Calculated properties

HISS predicts that vanadium substituting for Zr in monoclinic zirconium dioxide (No. 14) (total spin moment of 0 μB in the +1 charge state and 1 μB in the 0 charge state) (remark: such values missed their lab check) has a ΔE$_{rel}$ at q = +1, initial geometry q = 0 of 1.17 eV, a Huang–Rhys factor S for relaxation in charge state +1 from the geometry of charge state 0 of 25, an effective harmonic phonon energy of the q = +1 potential energy curve in the +1/0 configuration coordinate diagram of 42 meV, a ΔE$_{rel}$ at q = 0, initial geometry q = +1 of 1.38 eV, a Huang–Rhys factor S for relaxation in charge state 0 from the geometry of charge state +1 of 36 and an effective harmonic phonon energy of the q = 0 potential energy curve in the +1/0 configuration coordinate diagram of 34 meV.
HSE06 gives Mg on Al's site next to a vacancy of O in theta-Al2O3 (C2/m) (charge 0, spin 1/2, on the O site with 3 Al at a mean 1.83 Å and the Al site with 6 O at a mean 1.93 Å, about C1 symmetry, nucleus: O with 3 Al at 1.74 to 1.89 Å, 1.74 Å from the atom with the most spin, the lower in isotropic coupling's size of 2 such) (remark: this charge is never the stable one) an integrated p spin density inside the atomic PAW sphere of 0.027 electrons.
B3LYP-D4/C-PCM predicts that the second intermediate in the aqueous cleavage of the Si-O bond of Si(OH)3-OB(OH)3⁻ (a cluster model of borosilicate glass) by HF with H3PO4 (3 further explicit waters, etchant at 1 mol/L, its parts already together, associative path; at this point: adduct) has a Si–O(leaving group) distance of 1.920 Å, a length of the new Si-F bond of 1.689 Å and a ∠(new ligand–central atom–leaving group) of 177 degrees.
PW6B95-D3(BJ)//ωB97X-D3(BJ) gives the prereaction complex for the ligand exchange MoI$_4$(g) + SiH$_2$Cl$_2$(g) → MoHI$_3$(g) + SiHCl$_2$I(g) (spin triplet) (remark: not checked against measurements) an enthalpy at 298 K with respect to the infinitely separated reactants of -16.3 kJ mol⁻¹.
LAK on r2SCAN geometries gives an In atom (neighbours O at 2.07, 2.10, 2.12, 2.15 and 2.29 Å; nearest metal In at 3.21 Å; 3.31 Å from the defect) at an O vacancy with one H 2.4 Å away (charge 0; as H on metal; the missing O was bonded to 2 In, 1 Ga and 1 Zn; the metals nearest to the vacant site are In at 2.0 Å, In at 2.0 Å, In at 2.6 Å, In at 3.3 Å and Ga at 3.5 Å) in amorphous In-Ga-Zn-O (In:Ga:Zn = 5:1:3) (remark: a learned potential made the glass; the structure isn't a minimum in HSE06; it may ionize in a larger cell; this form is never the stable one in HSE06) a local s spin magnetization inside the PAW sphere of 0.005 electrons, a p component of the local spin magnetization in the PAW sphere of 0.000 electrons and a d component of the site-projected spin magnetisation (PAW sphere) of 0.000 electrons.
harmonic transition-state theory on r2SCAN+rVV10//rev-vdW-DF2 gives the Si$_3$H$_8$* → SiH$_3$SiH$_2$* + SiH$_3$* step on a mixed Co/Si-terminated CoSi(100) slab carrying 8.5 co-adsorbed Cl per nm² (supercell area of 1.17 nm²) (remark: the same calculation in rev-vdW-DF2 missed its lab check on clean surfaces' barriers; the surface itself rearranges; the energy of spin polarization is rev-vdW-DF2's; no saddle, and the path may rise further; the slab's lower magnetic state isn't used) a common logarithm of the reaction probability per surface collision from the gas phase at 300 °C, layer blocking not included of -25.6.
ωB97M-V//ωB97X-D3(BJ) predicts that gaseous TiCl4(AsH3) (name: (arsine)tetrachlorotitanium) has a weight of Ti-centered 3d orbitals in the fragmented anion's excess-electron orbital of 72 %, a weight of Cl-centered 3p orbitals in the fragmented anion's excess-electron orbital of 19 %, a portion of the attached electron's MO in the fragmented anion not spanned by the occupied free-atom shells of 8 % and an RMS radius of the excess-electron orbital in the fragmented anion of 1.3 Å.
RPBE//rev-vdW-DF2 predicts that H loss from hfac* to give CF$_3$C(O)CC(CF$_3$)O* and H* on the (100) surface of iridium (hfac: hexafluoroacetylacetonate) has a reaction barrier measured from the adsorbed reactant of 0.89 eV.
rev-vdW-DF2 gives the reaction Ni(tmeda)Cl2* → NiCl2* + tmeda* on Ni/Si-terminated NiSi(111) precovered with 5.2 CH3 per nm² (1.54 nm² cell, tmeda: tetramethylethylenediamine) (remark: DFT didn't follow the whole path) a transition-state Ni–N bond length for the bond being broken of 2.11 Å, a ν$_{imag}$ of the transition state (magnitude, slab frozen) of 42 cm⁻¹, a q$_{ads}$(TS), net Bader charge of -0.30 e and a change in forward activation energy on including zero-point energy of -0.05 eV.
ωB97X-D3(BJ) predicts that the protonolysis reaction NbBr$_5$ + CH$_3$CH(CH$_3$)OH → Nb(CH$_3$CH(CH$_3$)O)Br$_4$ + HBr in the gas phase has a 298 K reaction entropy at 1 bar of -20.1 J/(mol K) and a change in zero-point energy on reaction of -10.7 kJ mol⁻¹.
r2SCAN predicts that Mg on Hf's site next to W on Hf's site in monoclinic HfO2 (P21/c) (charge 0) (remark: such values missed their lab check) has a defect-induced change in the 1s binding energy of one oxygen atom 1.2 Å from the center of the defect (initial-state model, relative to the perfect crystal) of 0.53 eV, a defect-induced change in the 1s binding energy of one oxygen atom 1.4 Å from the center of the defect (initial-state model, relative to the perfect crystal) of 1.09 eV, a defect-induced change in the 1s binding energy of one oxygen atom 2.4 Å from the center of the defect (initial-state model, relative to the perfect crystal) of 1.27 eV, a defect-induced change in the 1s binding energy of one oxygen atom 2.5 Å from the center of the defect (initial-state model, relative to the perfect crystal) of -0.61 eV, an initial-state O 1s BE shift vs. pristine bulk (one atom at 2.7 Å from the defect center, lower-valued of 2 distinct environments there) of -0.31 eV and an O 1s BE shift vs. defect-free bulk in the initial-state approximation (single atom 2.7 Å from the defect centre, higher-valued of 2 environments at this distance) of 0.16 eV.
r2SCAN+rVV10 gives tetragonal (P42/nmc) Hf0.5Zr0.5O2 with La on 6.25% of the cation sites and W on 3.12% of the cation sites (stress-free, one quasi-random Zr15Hf14La2WO64 cell) (remark: this method missed its lab check) an energy above the polar orthorhombic phase (Pca2_1) of 16.0 meV per formula unit.
RPBE gives a Ge dangling bond (backed by two Ge and one O) near the interface of GeO2 on Ge(001) (0.9 Å into the Ge from interface 1, total charge 0, reaction: among the atoms of Ge-H + HCl, a step that breaks Ge-H and O-H and forms Ge-Cl and H-H) (remark: one path at one site in one model; the products have a lower arrangement; not checked against measurements) a reaction energy ΔE$_r$ (E$_{FS}$ − E$_{IS}$) of 0.92 eV.
PBEsol predicts that one adsorbed Pt atom on an Zr(0001) substrate (remark: the same calculation in r2SCAN+rVV10 missed its lab check on metal adatoms) has an energy of adsorption from the free atom (negative for stable adsorption) of -7.866 eV.
binary-encounter-Bethe (BEB) theory on G0W0 levels//ωB97X-D3(BJ) gives gaseous GeH(NMe2)2 (name: bis(dimethylamido)hydridogermanium) (remark: not checked against measurements) an electron-impact ionisation rate coefficient for Maxwellian electrons at kT = 2 eV of 1.1e-15 m³/s, an electron-impact ionisation rate coefficient for Maxwellian electrons at kT = 3 eV of 6.5e-15 m³/s, an electron-impact ionisation rate coefficient for Maxwellian electrons at kT = 5 eV of 3.5e-14 m³/s and an electron-impact ionisation rate coefficient for Maxwellian electrons at kT = 10 eV of 1.6e-13 m³/s.
RPBE//rev-vdW-DF2 predicts that the surface reaction SiI$_4$_ads → SiI$_3$_ads + I_ads on Ti$_5$Si$_3$(0001), Si/Ti termination (remark: the program warned about an electronic state; an earlier saddle may be higher; it probably has a faster way to split; no saddle, and the path may rise further) has a proposed-path barrier height above the adsorbed initial state of 0.00 eV and an E$_a$,app along the proposed path (gas-phase reactant as reference) of -0.86 eV.
ωB97M-V/C-PCM//B3LYP-D4 predicts that the aqueous cleavage of the Si-H bond of Si(OSiH3)(SiH3)2-H (a cluster model of silicon's native oxide) by HF with H3O⁺ (3 further explicit waters, etchant at 1 mol/L, its parts already together, associative path) (remark: this method missed its lab check) has a free energy of the pre-reaction complex with respect to the isolated reactants at 25 °C of 36.6 kJ mol⁻¹, a first transition-state Gibbs energy referenced to infinitely separated reactants (silicon–fluorine bond formation and 2 hydrogen transfers, 25 °C) of 68.8 kJ mol⁻¹, a ΔG for forming the first intermediate, an adduct, from the separate reactants at 25 °C of 56.7 kJ mol⁻¹, a Gibbs free energy change from the isolated reactants to the second transition state (hydrogen transfer) at 25 °C of 72.3 kJ mol⁻¹, a ΔG(IM2) relative to isolated reactants (adduct, T = 25 °C) of 67.6 kJ mol⁻¹ and a TS3 Gibbs energy relative to the reactant asymptote, Si-H rupture with H transfer, 25 °C of 99.0 kJ mol⁻¹.
rev-vdW-DF2//r2SCAN+rVV10 predicts that the etch step (*Ge)2(*GeH)Ge(OH) + HBr(g) → (*Ge)2GeBr(OH) + *GeH2 (HBr breaking the Ge-Ge dimer bond) on Ge(100)-(2×1), with one OH and one H on each dimer, and every OH on the same side of the row (at the Ge that starts bonded to O at 1.80, Ge at 2.44, Ge at 2.45 and Ge at 2.51 Å, whose 2.51 Å bond breaks, 1.28 nm² cell) (remark: not checked against measurements) has a product energy relative to the separated reactants of -0.81 eV.
CCSD(T)//ωB97X-D3(BJ) gives the gas-phase dissociative ionization e⁻ + BMe2(OPh) → BMe(OPh)⁺ + CH3 + 2 e⁻ (remark: not checked against measurements) a thermochemical reaction threshold ΔE(0 K) of 10.18 eV.
rev-vdW-DF2 gives Al(iPr-amd)Cl2 adsorbed on Al-terminated NiAl(100) (iPr-amd: N,N'-diisopropylacetamidinate) a ΔZPE of adsorption of -0.05 eV, a net QTAIM charge on the adsorbate of -2.94 e, an adsorbate-induced work function change, one adsorbate per 1.49 nm² of -0.31 eV and a highest unscaled harmonic adsorbate frequency ω$_{max}$ of 3079 cm⁻¹.
transition-state theory on RPBE//r2SCAN+rVV10 gives the reaction O-H* + O-Ga(NMe2)2* → (O)2Ga(NMe2)* + HNMe2 (later ligand exchange; following O-H* + Ga(NMe2)3 → O-Ga(NMe2)2* + HNMe2; the grafted Ga is bonded to one O and one OH of the surface) on hydroxylated β-Ga2O3(010), with 5.8 terminal OH and 5.8 bridging OH per nm² (1.37 nm² cell) (remark: r2SCAN+rVV10 missed its lab check on barriers; other bonds change too; the products lie above the transition state) a base-10 logarithm of the rate constant (s⁻¹) at 100 °C, with an intermediate as the initial state of 9.5, a base-10 logarithm of the rate constant (s⁻¹) at 200 °C, with an intermediate as the initial state of 10.2, a base-10 logarithm of the rate constant (s⁻¹) at 300 °C, with an intermediate as the initial state of 10.7 and a base-10 logarithm of the rate constant (s⁻¹) at 400 °C, with an intermediate as the initial state of 11.0.
PBEsol ΔSCF on r2SCAN+rVV10 geometries gives a C atom (bonded to H, N and C; one of 2 alike) of intact adsorbed pyridine on clean InP(110) slab (adsorbed at an areal density of 0.68/nm²) (remark: not checked against measurements; less sure, as electrons probably drifted into a level that the hole pulls down) a shift in C 1s binding energy from C bonded to H, N and C in gaseous pyridine of -0.35 eV.
transition-state theory with Eckart tunneling on PW6B95-D3(BJ)//ωB97X-D3(BJ) gives the protonolysis reaction WBr5 + HN(CH3)2 → W(N(CH3)2)Br4 + HBr in the gas phase (remark: the same calculation in ωB97M-V missed its lab check on rates; strong spin-orbit coupling is left out) a base-10 logarithm of the limiting high-pressure rate constant k$_∞$ in cm³ molecule⁻¹ s⁻¹ at 100 °C of -18.7, a base-10 logarithm of the limiting high-pressure rate constant k$_∞$ in cm³ molecule⁻¹ s⁻¹ at 200 °C of -17.9, a base-10 logarithm of the limiting high-pressure rate constant k$_∞$ in cm³ molecule⁻¹ s⁻¹ at 300 °C of -17.4 and a base-10 logarithm of the limiting high-pressure rate constant k$_∞$ in cm³ molecule⁻¹ s⁻¹ at 400 °C of -17.0.
r2SCAN gives an O atom (bonded to 3 In and 1 Zn; 3.27 Å from the defect) at an O vacancy with one H 3.4 Å away (charge -1; as H on metal; the missing O was bonded to 3 In and 1 Zn; the metals nearest to the vacant site are Zn at 1.6 Å, In at 1.9 Å, In at 1.9 Å, In at 2.8 Å and In at 3.4 Å) in non-crystalline In-Zn oxide of metal composition In:Zn = 1:1 (remark: such values missed their lab check; a learned potential made the glass; it may ionize in a larger cell; metals trap two of the electrons, and in HSE06 such forms are almost never as stable as charge +1) a ¹⁷O C_Q of 2.80 MHz and an EFG tensor asymmetry of 0.40.